{"formula": "Au contact on InP(110)", "xc": "r2SCAN with HSE06 band edges", "remark": "this method failed a lab check: a barrier's change between two contacts on one III–V crystal; this method failed a lab check: a barrier's change between two nitrides or other such compounds on Si or Ge", "electron barrier [eV]": 0.528, "hole barrier [eV]": 0.808, "experiment": "Au on InP: Schottky barrier for electrons 0.52 eV (300 K, n-type, vacuum-cleaved surface, photoelectric), Schottky barrier for holes 0.76 eV (300 K)"}
{"formula": "SnSe(100) (Pnma)/hexagonal CdS(10-10) interface", "xc": "r2SCAN+rVV10", "work of separation [J/m²]": 0.431, "shortest distance across [Å]": 2.76, "interface dipole [eV]": -0.770}